Computed values

We ran PBE on Al8SbAs5Bi2 (space group I-42m) and found that its energy of mixing from Al4Sb3Bi and Al4As3Bi in the P-4m2 structure is 10.17 meV/atom.